First-principles data

HSE06-D3(BJ)//r2SCAN+rVV10 gives the reaction [C2F3O2]* + Mo(CO)6 → [C2F3O2]Mo(CO)5* + CO at a full inhibitor layer of CF3COOH (bound by CF3COOH + OH* → C2O2F3* + H2O; 3.4 per nm²) on a-SiO2 slab with 4.1 surface OH per nm² (slab cell with a surface area of 1.45 nm²) (remark: not checked against measurements; an unconfirmed saddle; one patch of a glass that a learned potential made; the slab has a lower form) an apparent activation energy relative to the separated reactants of 0.96 eV and a transition-state energy relative to the adsorbed state of 1.47 eV. r2SCAN+rVV10 gives the reaction [C4H10O3Si]H* + Ru(EtCp)2 → [C4H10O3Si]Ru(EtCp)* + EtCpH (Ru(EtCp)2 = bis(ethylcyclopentadienyl)ruthenium) at a full inhibitor layer of butyltrihydroxysilane (bound by Si(nBu)(OH)3 + NH2* → SiC4H11O3* + NH3; 3.4 per nm²), less one molecule per cell, on amorphous Si3N4 surface with 4.3 NH2 nm⁻² and 4.3 NH nm⁻² (slab cell with a surface area of 1.16 nm²) (remark: not checked against measurements; its edge-sharing tetrahedra may be unusually reactive; one patch of a glass that a learned potential made; the reference layer relaxed to a lower form; the slab has a lower form) an apparent activation energy relative to the separated reactants of 1.03 eV, a transition-state energy relative to the adsorbed state of 2.28 eV, an energy of the adsorbed products relative to the separated reactants of 0.02 eV and a net reaction energy with reactants and products at infinite separation of 1.93 eV. r2SCAN+rVV10 predicts that the reaction Ru(acac)2(CO)2 → Ru(acac)(CO)2* + acac* (Ru(acac)2(CO)2 = bis(acetylacetonato)dicarbonylruthenium) on Ru (0001), bare (slab cell with a surface area of 1.57 nm²) (remark: this method missed its lab check on barriers; a higher saddle may lie on the way; crowded by its periodic images) has an apparent activation energy relative to the separated reactants of -3.49 eV. r2SCAN+rVV10 gives the reaction MoCl5 → MoCl4* + Cl* at a full inhibitor layer of butylamine (bound by BuNH2 → C4H10N* + ½ H2; 6.1 per nm²) on bare W(110) (1.48 nm² cell) (remark: not checked against measurements; the top may be a constrained point on the way into the layer) an apparent activation energy relative to the separated reactants of 1.00 eV and a transition-state destabilization by the inhibitor (positive if raised), inhibited minus uninhibited surface at their respective best sites of 7.76 eV. r2SCAN+rVV10 predicts that the reaction O-H* + MoCl5 → O-MoCl4* + HCl at a full inhibitor layer of bis(dimethylamino)dimethylsilane (bound by SiMe2(NMe2)2 + H* → SiC4H12N* + C2H7N; 1.7 per nm²) on amorphous HfO2 with 6.7 OH per nm² (1.19 nm² cell) (remark: not checked against measurements; from a constrained structure, not a true saddle; one patch of a glass that a learned potential made) has an apparent activation energy relative to the separated reactants of -0.55 eV, a transition-state energy relative to the adsorbed state of 0.24 eV and a transition-state destabilization by the inhibitor (positive if raised), inhibited minus uninhibited surface at their respective best sites of 1.40 eV. rev-vdW-DF2//r2SCAN+rVV10 gives the reaction O-H* + AlMe2(OiPr) → O-AlMe(OiPr)* + CH4 (AlMe2(OiPr) = isopropoxodimethylaluminium) at a full inhibitor layer of bis(dimethylamino)dimethylsilane (bound by SiMe2(NMe2)2 + H* → SiC4H12N* + C2H7N; 1.8 per nm²) on a-Al2O3 slab with 7.2 surface OH per nm² (slab cell with a surface area of 1.11 nm²) (remark: not checked against measurements; one patch of a glass that a learned potential made; the slab has a lower form) an apparent activation energy relative to the separated reactants of -0.71 eV, a transition-state energy relative to the adsorbed state of 0.97 eV, a transition-state destabilization by the inhibitor (positive if raised), inhibited minus uninhibited surface at their respective best sites of 0.89 eV, an energy of the adsorbed products relative to the separated reactants of -2.58 eV and a net reaction energy with reactants and products at infinite separation of -2.35 eV.